PtIrI6Br [P312]
functional: r²SCAN+rVV10 shifted to the HSE06 gap
n⊥c (λ = 589 nm): 2.83
index of refraction along c at a wavelength of 589 nm: 2.74

CsLiP2O6 [Fdd2]
functional: r²SCAN shifted to the HSE06 gap
RI at 589 nm (along a): 1.57
refractive index at 589 nm for light polarized along b: 1.57
index of refraction along c at a wavelength of 589 nm: 1.56

SrFe3(CO3)4 [R3]
functional: r²SCAN+U shifted to the HSE06 gap
n⊥c (λ = 589 nm): 1.84
index of refraction along c at a wavelength of 589 nm: 1.63

C15H10N4O2 [P-1]
functional: r²SCAN+rVV10 shifted to the HSE06 gap
n(589 nm) at 33° from the b axis: 1.62
refractive index at 589 nm in a direction 21° from the a axis: 2.00
principal refractive index at 589 nm (axis inclined 40° to c): 2.13

BaZnFe6O11 [R-3m]
functional: r²SCAN+U shifted to the HSE06 gap
n⊥c (λ = 589 nm): 2.31
index of refraction along c at a wavelength of 589 nm: 2.27

Ra2CmO4 [Pbam]
functional: r²SCAN shifted to the HSE06 gap
RI at 589 nm (along a): 1.68
refractive index at 589 nm for light polarized along b: 2.18
index of refraction along c at a wavelength of 589 nm: 2.11

RbTlF2 [Pmc21]
functional: r²SCAN shifted to the HSE06 gap
RI at 589 nm (along a): 1.81
refractive index at 589 nm for light polarized along b: 1.81
index of refraction along c at a wavelength of 589 nm: 1.77

NaSrMg2F7 [Imma]
functional: r²SCAN shifted to the HSE06 gap
RI at 589 nm (along a): 1.40
refractive index at 589 nm for light polarized along b: 1.40
index of refraction along c at a wavelength of 589 nm: 1.39

ordered Zr0.5Ti0.5O2 [C2/m]
functional: r²SCAN shifted to the HSE06 gap
refractive index at 589 nm in a direction 29° from the a axis: 2.08
refractive index at 589 nm for light polarized along b: 2.13
principal refractive index at 589 nm (axis inclined 46° to c): 2.18
experiment: Zr0.5Ti0.5O2 (Pbcn): refractive index = 2.2 (film, at 500 nm)

KZnGaBr4 [P21/m]
functional: r²SCAN+rVV10 shifted to the HSE06 gap
refractive index at 589 nm for light polarized along b: 1.96
refractive index at 589 nm in a direction 36° from the a axis: 2.00
principal refractive index at 589 nm (axis inclined 18° to c): 2.05

CaLaMo2O8 [I-4]
functional: r²SCAN+U shifted to the HSE06 gap
n⊥c (λ = 589 nm): 2.16
index of refraction along c at a wavelength of 589 nm: 1.98

CdInGaTe2Se2 [C2]
functional: r²SCAN+rVV10 shifted to the HSE06 gap
refractive index at 589 nm for light polarized along b: 3.10
refractive index at 589 nm in a direction 11° from the a axis: 3.11
principal refractive index at 589 nm (axis inclined 33° to c): 3.19

Sr2PtNpO6 [C2/m]
functional: r²SCAN shifted to the HSE06 gap
refractive index along a* (λ = 589 nm): 2.20
index of refraction along c at a wavelength of 589 nm: 2.51
refractive index at 589 nm for light polarized along b: 2.55

Na4BiPu3S8 [R-3m]
functional: r²SCAN shifted to the HSE06 gap
n⊥c (λ = 589 nm): 2.57
index of refraction along c at a wavelength of 589 nm: 2.24

Sr2ScSbO6 [I4/m]
functional: r²SCAN shifted to the HSE06 gap
n⊥c (λ = 589 nm): 1.92
index of refraction along c at a wavelength of 589 nm: 1.94

Li3CuS2 [Ibam]
functional: r²SCAN shifted to the HSE06 gap
RI at 589 nm (along a): 2.19
refractive index at 589 nm for light polarized along b: 2.19
index of refraction along c at a wavelength of 589 nm: 2.21

BiFe(SeO3)3 [P212121]
functional: r²SCAN+U shifted to the HSE06 gap
RI at 589 nm (along a): 2.04
refractive index at 589 nm for light polarized along b: 2.09
index of refraction along c at a wavelength of 589 nm: 2.03

Cs4SmTb3Se8 [R-3m]
functional: r²SCAN+rVV10 shifted to the HSE06 gap
n⊥c (λ = 589 nm): 2.48
index of refraction along c at a wavelength of 589 nm: 2.37

BiCuO2 [P63/mmc]
functional: r²SCAN shifted to the HSE06 gap with spin–orbit coupling
n⊥c (λ = 589 nm): 2.77
index of refraction along c at a wavelength of 589 nm: 2.52

RbRhF4 [C2/c]
functional: r²SCAN shifted to the HSE06 gap
refractive index along a* (λ = 589 nm): 1.70
index of refraction along c at a wavelength of 589 nm: 1.84
refractive index at 589 nm for light polarized along b: 1.85

NaAm(CO3)2 [Pmc21]
functional: r²SCAN shifted to the HSE06 gap
RI at 589 nm (along a): 1.81
refractive index at 589 nm for light polarized along b: 1.79
index of refraction along c at a wavelength of 589 nm: 1.64

C10H11F3O2S [P21]
functional: r²SCAN+rVV10 shifted to the HSE06 gap
refractive index at 589 nm for light polarized along b: 1.65
principal refractive index at 589 nm (axis inclined 51° to c): 1.70
refractive index at 589 nm in a direction 39° from the a axis: 1.78

ScInF6 [R-3]
functional: r²SCAN shifted to the HSE06 gap
n⊥c (λ = 589 nm): 1.45
index of refraction along c at a wavelength of 589 nm: 1.46

Fr2SiS4 [C2/m]
functional: r²SCAN+rVV10 shifted to the HSE06 gap
refractive index at 589 nm for light polarized along b: 1.95
principal refractive index at 589 nm (axis inclined 11° to c): 1.99
refractive index at 589 nm in a direction 22° from the a axis: 2.22

ilmenite-type ZnGeO3 [R-3]
functional: r²SCAN shifted to the HSE06 gap
n⊥c (λ = 589 nm): 1.95
index of refraction along c at a wavelength of 589 nm: 1.93

Ba3NpS6 [R-3c]
functional: r²SCAN+rVV10 shifted to the HSE06 gap
n⊥c (λ = 589 nm): 2.91
index of refraction along c at a wavelength of 589 nm: 2.61

Tl2MnSnCl6 [R-3]
functional: r²SCAN+U+rVV10 shifted to the HSE06 gap
n⊥c (λ = 589 nm): 2.16
index of refraction along c at a wavelength of 589 nm: 2.10

KBiP4O12 [P21/c]
functional: r²SCAN shifted to the HSE06 gap with spin–orbit coupling
n (λ = 589 nm, E nearly ⊥ ab): 1.70
refractive index at 589 nm for light polarized along b: 1.72
refractive index at 589 nm in a direction 10° from the a axis: 1.72

ramsdellite-type TiO2
functional: r²SCAN shifted to the HSE06 gap
RI at 589 nm (along a): 2.34
refractive index at 589 nm for light polarized along b: 2.51
index of refraction along c at a wavelength of 589 nm: 2.23
experiment: TiO2 (phase not stated): refractive index = 2.613 (single crystal, at 589.3 nm, in the basal plane); TiO2 (rutile, P42/mnm): refractive index = 2.7 (at 1000 nm, along c)

C2H6Cl4STe [P21/c]
functional: r²SCAN+rVV10 shifted to the HSE06 gap
n (λ = 589 nm, E nearly ⊥ ab): 2.11
refractive index at 589 nm for light polarized along b: 2.16
refractive index at 589 nm in a direction 8° from the a axis: 2.26

Ba2Mg2As2O [C2/m]
functional: r²SCAN shifted to the HSE06 gap
refractive index at 589 nm in a direction 7° from the a axis: 2.93
refractive index at 589 nm for light polarized along b: 3.02
n (λ = 589 nm, E nearly ⊥ ab): 3.08

GaSe2 [P1]
functional: r²SCAN+rVV10 shifted to the HSE06 gap
principal refractive index at 589 nm (axis inclined 39° to c): 2.90
refractive index at 589 nm in a direction 40° from the a axis: 2.99
refractive index at 589 nm in a direction 51° from the a axis: 3.34